Simulation summary

When Ba-doped polar orthorhombic Hf$_{0.25}$Zr$_{0.75}$O$_2$ (Pca2₁) with Ba on 3.12% of cation sites and charge-compensating vacancies on 1.56% of O sites (stress-free, one quasi-random Zr24Hf7BaO63 cell) is calculated with r2SCAN+rVV10 (remark: not checked against measurements), the calculated band gap (counting any defect levels) is 4.23 eV.

We ran DFT (PBEsol) on the band of the Si-H stretch of SiH2 bonded to C and Ge (2 modes per cell) at the reacting site after the step SiH3CH3(g) → SiH2CH3* + H* (at two bonded surface atoms (bare Ge and bare Ge)) on otherwise H-terminated Si(110) (1.3 nm² cell) (remark: the product may have lower forms) and found that its harmonic wavenumber (intensity-weighted mean) is 2134 cm-1.

We ran HSE06 ΔSCF on r2SCAN+rVV10 geometries on a Si atom (in a molecule with no bond to the surface; bonded to 3 O and C) of intact adsorbed Si(nPr)(OMe)3 on hydroxylated α-cristobalite SiO$_2$(101) (single silanols, 4.9 OH/nm²) (coverage 0.61 per nm²) (remark: its lab check passed, but had no case like this) and found that its core-level Si 2p3/2 binding energy (from the vacuum level of the adsorbate-free surface, calibrated to one measured line) is 108.13 eV and its core-level Si 2p3/2 binding-energy shift (relative to the substrate's own line) is -0.56 eV.

We ran DFT (r2SCAN) on an extra O atom in amorphous NbN (in one cell, at the most stable site, with nearby atoms Nb 2.16, Nb 2.20, Nb 2.25, Nb 2.33 Å away) (remark: a learned potential made the glass) and found that its Bader charge of O is -1.29 e, its rough partial volume of O is -0.2 Å³ and its largest displacement of a host atom (one of Nb) is 0.28 Å.

We ran r2SCAN+rVV10 on a single Zn atom adsorbed on Ir(111) and found that its distance to the nearest Ir atom (at its lowest site) is 2.52 Å, its height above the clean surface's outermost atom (at its lowest site) is 1.94 Å, its Bader charge (at its lowest site) is 0.46 e, its magnitude of its Hirshfeld spin moment (at its lowest site) is 0.00 μB and its energy in the hcp hollow less that in the fcc hollow is -0.033 eV.

When cleavage of the Si–O bond of Si(OSiH$_3$)(CH$_3$)$_2$–OSiH$_3$, a molecular model of a low-κ organosilicate dielectric, by HF together with H$_3$PO$_4$ in water (3 further explicit waters, etchant at 1 mol/L, its parts already together, associative path) is calculated with LC-ωPBE-D3(BJ)/SMD//B3LYP-D4 (remark: this method missed its lab check), the Gibbs energy barrier at 25 °C (largest rise from the reactants or any minimum reached first) is 83.6 kJ/mol and the log10 of the Eyring rate per bond in s⁻¹ (25 °C, 1 mol/L of preassociated etchant) is -1.9.

We ran DFT (r2SCAN) on Y at the Zr position adjacent to a H interstitial (Y$_{Zr}$–H$_{i}$) in monoclinic zirconium(IV) oxide (charge 0) and found that its Bader charge of Zr (one atom 4.1 Å from the defect's centre) is 2.65 e, its Bader charge of O (one atom 4.7 Å from the defect's centre) is -1.35 e and its Bader charge of O (one atom 5.1 Å from the defect's centre) is -1.35 e.

When the aqueous reaction HF + [SiF3(BH3)]⁻ → SiF4 + [BH4]⁻ (undissociated molecules at 1 mol/L in pure water, no explicit solvent) is calculated with r2SCAN-D4/SMD//B3LYP-D4 (remark: checked against only a few measurements; the continuum hydrates HF too weakly; continuum solvation is poor at so high a charge), the Gibbs energy of reaction at 25 °C is -69.9 kJ/mol.

When a suspended (10$\bar{1}$0)-oriented film, 0.43 nm in thickness, of Cu$_2$Al$_3$ in P$\bar{3}$m1, no. 164 (4 atomic layers, both faces Al-terminated, 300 K, current along [1-210]) is calculated with DFT (r2SCAN) (remark: not checked against measurements), the ballistic conductance per width is 6.82 G₀/nm, the ballistic conductance per cross-sectional area is 1.24 ×10¹⁵ S/m², the ratio to the bulk's ballistic conductance per area is 2.27 and the ratio to the bulk's conductivity (at the same constant relaxation time) is 2.50.

We ran DFT (r2SCAN) on Zn at the coincidence interface of Mo(110) with bcc Ta(110) (one solute atom per 0.63 nm², matched at 9:8 surface cells, rotated by 19.5°, Ta strained by 1.1% and 1.1%) (remark: not checked against measurements; an idealized interface, with no sites tried inside the Ta; an atom of the conductor has entered the other material) and found that its free-surface segregation energy from a substitutional site in bulk Mo (negative if bound) (solute on the Ta fracture surface) is -1.88 eV.

We ran optB88-vdW//rev-vdW-DF2 on the reaction Ru(C2H5)Cp(CO)2* → Ru(CH3CH)Cp(CO)2* + H* on Ru(0001) precovered with 7.5 NH per nm² (1.59 nm² cell) (remark: the same calculation in rev-vdW-DF2 missed its lab check on clean surfaces' barriers; the layer has a lower arrangement that the search missed; only an estimate, as no saddle converged) and found that its activation barrier from the adsorbed reactant is 0.82 eV, its energy of the transition state relative to the gas-phase reactant is -1.08 eV and its energy of the transition state less that on the clean surface, both relative to the gas is 1.21 eV.

We ran rev-vdW-DF2 on Cd adatom on free-standing O-doped 1H-TaS$_2$ monolayer (one upper-face S replaced by O) (where it lands from above) (remark: the same calculation in r2SCAN+rVV10 missed its lab check) and found that its height above the sheet's mid-plane is 3.31 Å.